DFT results

Task: estimate the hybrid DFT (HSE06) result for a B–B defect pair (B(Si)–B(Si)) in low quartz (SiO2) (charge -1, spin 1/2, about C1 symmetry, nucleus: O with 1 B at 1.44 Å and 1 Si at 1.60 Å, 2.39 Å from the atom with the most spin).
Answer: PAW-sphere p spin population of the atom 0.028 electrons

Q: What does hybrid DFT (HSE06) give for an interstitial Au atom in monoclinic HfO2 (charge 0, spin 1/2, about C1 symmetry, nucleus: O with 3 Hf at 2.15 to 2.31 Å and 1 Au at 2.17 Å, 2.17 Å from the atom with the most spin) (remark: this charge is never the stable one)?
A: The PAW-sphere p spin population of the atom is 0.060 electrons.

Q: What does hybrid DFT (HSE06) give for a missing Si atom in hafnon (HfSiO4) (charge 0, spin 1, about C1 symmetry, nucleus: O with 2 Hf at 1.97 Å, 2.38 Å from the atom with the most spin) (remark: a lower, rearranged state exists; the state is in doubt)?
A: The PAW-sphere p spin population of the atom is 0.052 electrons.

Q: What does hybrid DFT (HSE06) give for Al on Ga's site next to N on O's site in InGaZnO4 in P2/m (Ga and Zn ordered in rows, charge +2, spin 1/2, on the O site with 2 Ga and 2 Zn at a mean 1.99 Å, about Cs symmetry, nucleus: O with 1 N at 1.37 Å, 1 Al at 2.04 Å and 1 In at 2.23 Å, 1.37 Å from the atom with the most spin)?
A: The PAW-sphere p spin population of the atom is 0.281 electrons.

Task: estimate the hybrid DFT (HSE06) result for an interstitial N atom in β-Ga2O3 (charge +1, spin 1, about Cs symmetry, nucleus: O with 3 Ga at 1.84 to 1.92 Å, 2.69 Å from the atom with the most spin, mean of 2 alike).
Answer: PAW-sphere p spin population of the atom 0.022 electrons

Task: estimate the hybrid DFT (HSE06) result for a C–vacancy defect pair (C(N)–v(N)) in beta-Si3N4 (charge +1, spin 1/2, on the N site with 3 Si at a mean 1.74 Å and the N site with 3 Si at a mean 1.74 Å, about C1 symmetry, nucleus: N with 3 Si at 1.73 to 1.74 Å, 2.89 Å from the atom with the most spin) (remark: this charge is never the stable one).
Answer: PAW-sphere p spin population of the atom 0.013 electrons

Task: estimate the hybrid DFT (HSE06) result for a C–vacancy defect pair (C(O)–v(O)) in α-Al2O3 (charge +1, spin 1/2, about C1 symmetry, nucleus: O with 4 Al at 1.81 to 2.06 Å, 2.55 Å from the atom with the most spin).
Answer: PAW-sphere p spin population of the atom 0.017 electrons

Task: estimate the hybrid DFT (HSE06) result for Ti incorporated on the Si sublattice in Si2N2O in Cmc2_1 (charge -1, spin 1/2, about C1 symmetry, nucleus: N with 2 Si at 1.67 Å and 1 Ti at 1.97 Å, 1.97 Å from the atom with the most spin).
Answer: PAW-sphere p spin population of the atom -0.004 electrons

Q: What does hybrid DFT (HSE06) give for an oxygen–strontium divacancy (v(O)–v(Sr)) in tetragonal SrTiO3 (charge +1, spin 1/2, on the O site with 4 Sr and 2 Ti at a mean 2.49 Å, about C1 symmetry, nucleus: O with 2 Ti at 1.93 to 2.30 Å and 3 Sr at 2.58 to 2.94 Å, with the most spin, mean of 2 alike) (remark: this charge is never the stable one; some of the distortion may be the host's own)?
A: The PAW-sphere p spin population of the atom is 0.413 electrons.

Q: What does hybrid DFT (HSE06) give for N on O's site in bixbyite In2O3 in Ia-3 (charge +3, spin 1, about C1 symmetry, nucleus: O with 4 In at 2.06 to 2.30 Å, 3.22 Å from the atom with the most spin)?
A: The PAW-sphere p spin population of the atom is 0.019 electrons.

Task: estimate the hybrid DFT (HSE06) result for a F–O defect pair (F(C)–O(i)) in 4H-SiC in P6_3mc (4H polytype, charge 0, spin 1/2, on the quasi-cubic site of C, about Cs symmetry, nucleus: O with 2 Si at 1.64 to 1.65 Å, part of the defect, 2.79 Å from the atom with the most spin) (remark: probably depends on the cell's size).
Answer: PAW-sphere p spin population of the atom 0.004 electrons

Q: What does hybrid DFT (HSE06) give for interstitial H next to interstitial H in rutile TiO2 in P42/mnm (charge +1, spin 1/2, about C1 symmetry, nucleus: O with 3 Ti at 1.89 to 2.04 Å and 1 H at 2.01 Å, 2.04 Å from the atom with the most spin) (remark: this charge is never the stable one)?
A: The PAW-sphere p spin population of the atom is -0.008 electrons.